Computed values

rVV10 gives Np<sub>2</sub>Rh<sub>2</sub>In (space group No. 127) a magnetic moment of 1.40 μB per atom.
DD-r2SCANH gives Y2Ga4ScAlN8 (space group Amm2) (-3% uniaxial strain along [001], other dimensions held) an onset of strong absorption (10 per μm) of 4.393 eV, a reflectance at 589 nm of 16.93 %, a refractive index at 589 nm of 2.398, an extinction coefficient at 589 nm of 0.000, a refractive index at 193 nm of 2.970 and an extinction coefficient at 193 nm of 1.482.